Calculations on a Ge(Y)-H(i) pair in bixbyite Y2O3 (charge 0, on the Y site with 6 O at 2.28 Å, atom: O with 1 H at 1.00 Å and 3 Y at 2.27 to 2.39 Å, 1.0 Å from the defect) with PBEsol ΔSCF on r2SCAN geometries (remark: such values missed their lab check) yield a core-level O 1s binding-energy shift (relative to the perfect crystal) of 1.41 eV.
Calculations on an O atom (neighbours Ga at 1.94 Å (which has 4 O), In at 2.22 Å (5 O), In at 2.22 Å (5 O), In at 2.30 Å (6 O); 1.67 Å from the defect) at an O vacancy (charge +2; the missing O was bonded to 2 In, 1 Ga and 1 Zn; nearest metals In at 2.0 Å, Ga at 2.1 Å, In at 2.6 Å, Zn at 2.8 Å and Zn at 3.2 Å) in a-InGaZnO (In:Ga:Zn = 3:1:2) with LAK ΔSCF on r2SCAN geometries (remark: not checked against measurements; a learned potential made the glass; includes a lasting rearrangement of the glass; without the cell's charged background, about 0.2 eV higher per unit of positive charge) yield a core-level O 1s binding-energy shift (relative to its element's mean in the defect-free film) of 0.81 eV.
With HSE06 ΔSCF, we obtain for an O atom (bonded to 1 C at 1.47 Å and 1 Si at 1.65 Å with an angle of 111°; 2.1 Å from the defect's centre; 0.5 Å into the amorphous SiO2 from the interface) at an O vacancy (charge +2; 0.6 Å into the amorphous SiO2 from the interface) in a stack of SiO2 on 4H-SiC(11-20) (remark: atoms' shifts narrowly missed their lab check; one small model of the interface) a core-level O 1s binding-energy shift (relative to the same atom without the defect) of 2.01 eV.
With HSE06 ΔSCF on r2SCAN geometries, we obtain for Al on Hf's site next to interstitial Cu in monoclinic HfO2 (P21/c) (charge 0, atom: O with 1 Al at 2.04 Å, 1 Cu at 2.10 Å and 2 Hf at 2.11 to 2.23 Å, 2.0 Å from the defect) (remark: such values missed their lab check) a core-level O 1s binding-energy shift (relative to the same site in the perfect crystal) of -0.05 eV and a core-level O 1s binding-energy shift (relative to the mean over O's sites in the perfect crystal) of -0.31 eV.
Calculations on an O atom (bonded to 2 Ga at 1.85 Å and 1 Zn at 1.92 Å; 2.8 Å from the defect's centre; 1.4 Å into the amorphous InGa3Zn2O8 from the interface) at interstitial O (charge -2; 0.8 Å into the amorphous InGa3Zn2O8 from the interface) in a stack of amorphous Al2O3 on an amorphous InGa3Zn2O8 substrate with r2SCAN ΔSCF on HSE06 geometries (remark: atoms' shifts narrowly missed their lab check; one small model of the interface; includes a wider rearrangement of the stack; atoms move off their sites) yield a core-level O 1s binding-energy shift (relative to the same atom without the defect) of -0.48 eV.
Calculations on an O atom (bonded to 2 Ge at 1.74 to 1.77 Å with an angle of 129°; 4.2 Å from the defect's centre; at the interface) at a Ge dangling bond (backed by three Ge) (charge -1; 1.1 Å into the Ge from the interface) in a stack of (001)Ge/GeO2 structure with HSE06 ΔSCF (remark: atoms' shifts narrowly missed their lab check; one small model of the interface) yield a core-level O 1s binding-energy shift (relative to the same atom without the defect) of -0.28 eV.
With PBEsol ΔSCF on HSE06 geometries, we obtain for an O atom (bonded to 2 Si at 1.61 to 1.62 Å with an angle of 153°; 2.5 Å from the defect's centre; 4.9 Å into the amorphous SiO2 from the other interface) at an O vacancy (charge 0; 5.5 Å into the amorphous SiO2 from the interface) in a stack of SiO2/Si0.75Ge0.25(110) strained to Si (remark: atoms' shifts narrowly missed their lab check; one small model of the interface) a core-level O 1s binding-energy shift (relative to the mean line inside the amorphous SiO2 without the defect) of -0.10 eV, an initial-state part of the O 1s shift (relative to the mean line inside the amorphous SiO2 without the defect) of 0.08 eV and a final-state (screening) part of the O 1s shift (relative to the mean line inside the amorphous SiO2 without the defect) of -0.18 eV.
Calculations on an O atom (bonded to 3 Hf at 2.02 to 2.35 Å; 1.8 Å from the defect's centre; 4.9 Å into the amorphous HfO2 from the SiO2/HfO2 interface nearest the channel's lower face) at an O vacancy (charge +2; 4.5 Å into the amorphous HfO2 from the SiO2/HfO2 interface nearest the channel's upper face) in a stack of HfO2/SiO2 (IL)/Si(001) with r2SCAN ΔSCF on HSE06 geometries (remark: atoms' shifts narrowly missed their lab check; one small model of the interface; includes a wider rearrangement of the stack; a final state kept from drawing electrons into an empty level; includes this model's interface dipole) yield a core-level O 1s binding-energy shift (relative to the mean line inside the amorphous SiO2 on the channel's upper face without the defect) of -1.66 eV.
Calculations on an O atom (in CO; bonded to C; accepting an H bond from N) of reacted CO (turned into CH2NO (with NH2 from the slab, on Si)) on amorphous Si2N2O surface bearing 1.7 NH2, 3.4 OH and 3.4 NH nm⁻² (coverage 0.85 per nm²) with PBEsol ΔSCF on r2SCAN+rVV10 geometries (remark: not checked against measurements; one small patch, and a learned potential made the glass; the surface is metastable, as it has a lower form; other products may be lower) yield a core-level O 1s binding-energy shift (relative to O bonded to C in gaseous CO) of -6.46 eV.
Calculations on an O atom (bonded to C, and to 2 Ga of the surface) of intact adsorbed acetic acid on clean β-Ga2O3(010) surface (coverage 0.73 per nm²) with r2SCAN ΔSCF on r2SCAN+rVV10 geometries (remark: not checked against measurements; the surface is metastable, as it has a lower form; at best metastable, as a reacted form is lower; a bond of the surface opens) yield a core-level O 1s binding-energy shift (relative to O bonded to C in gaseous AcOH) of -0.87 eV, an initial-state part of the O 1s shift (relative to O bonded to C in gaseous AcOH) of 1.44 eV and a final-state (screening) part of the O 1s shift (relative to O bonded to C in gaseous AcOH) of -2.31 eV.
With LAK ΔSCF on r2SCAN geometries, we obtain for an O atom (of a hydroxyl; neighbours Zn at 1.97 Å (which has 4 O), Zn at 1.97 Å (4 O), Zn at 2.10 Å (4 O); H at 0.986 Å; 0.99 Å from the defect) at interstitial H (charge +1; as a hydroxyl; nearest metals Zn at 2.4 Å, Zn at 2.5 Å, Zn at 2.6 Å, Ga at 2.9 Å and Zn at 3.2 Å) in a-InGaZnO (In:Ga:Zn = 2:1:3) (remark: a learned potential made the glass; includes a lasting rearrangement of the glass; without the cell's charged background, about 0.2 eV higher per unit of positive charge) a core-level O 1s binding-energy shift (relative to its element's mean in the defect-free film) of 2.15 eV.
With r2SCAN ΔSCF on HSE06 geometries, we obtain for an O atom (bonded to 2 Zr at 1.94 to 1.96 Å with an angle of 164°; 2.5 Å from the defect's centre; 3.3 Å into the amorphous ZrO2 from the interface) at an O vacancy (charge +1; spin moment 1 μB; 5.7 Å into the amorphous ZrO2 from the interface) in a stack of amorphous ZrO2 on an amorphous Al2O3 substrate (remark: atoms' shifts narrowly missed their lab check; one small model of the interface; the mean of any spin-split line) a core-level O 1s binding-energy shift (relative to the same atom without the defect) of 0.29 eV.
Calculations on a surface O atom (bonded to H and 2 La, and to Hf of the adsorbate; 0.1 Å below the adsorbate-free surface's top heavy atom) beside the adsorbed product of the step O-Hf(C5H5)(NMe2)2* + H2O → O-Hf(C5H5)(NMe2)(OH)* + HNMe2 (earlier: HfCp(NMe2)3 binds at O-H and loses NMe2 as HNMe2) on hydroxylated (0001) slab of hexagonal La2O3 (OH coverage: 10.0 nm⁻²) (coverage 0.83 per nm²) with PBEsol ΔSCF on r2SCAN+rVV10 geometries (remark: its lab check passed, but had no case like this; one of several forms of this termination; the surface is metastable, as it has a lower form; the substrate's O line converged slowly; the product may have lower forms; a little less sure, as it converged slowly) yield a core-level O 1s binding-energy shift (relative to the substrate's own line) of 2.49 eV.
Calculations on an O atom (bonded to 1 Ge at 1.73 Å and 1 Hf at 2.00 Å with an angle of 171°; 3.7 Å from the defect's centre; 0.8 Å into the amorphous HfO2 from the interface) at a Ge dangling bond (backed by three Ge) (charge -1; 0.2 Å into the Ge from the interface) in a stack of (001)Ge/HfO2 structure with PBEsol ΔSCF on HSE06 geometries (remark: atoms' shifts narrowly missed their lab check; one small model of the interface) yield a core-level O 1s binding-energy shift (relative to the same atom without the defect) of -0.28 eV, an initial-state part of the O 1s shift (relative to the same atom without the defect) of -0.26 eV and a final-state (screening) part of the O 1s shift (relative to the same atom without the defect) of -0.02 eV.
Calculations on an O atom (bonded to 3 Hf at 1.99 to 2.16 Å; 2.7 Å from the defect's centre; 4.4 Å into the monoclinic HfO2(010) from the electrode's outer plane) at H on O's site (1.7 Å into the monoclinic HfO2(010) from the electrode's outer plane) in a stack of m-HfO2(010) sandwiched by Pt(111) electrodes with r2SCAN ΔSCF (remark: atoms' shifts narrowly missed their lab check; one small model of the interface) yield a core-level O 1s binding-energy shift (relative to the same atom without the defect) of 0.33 eV.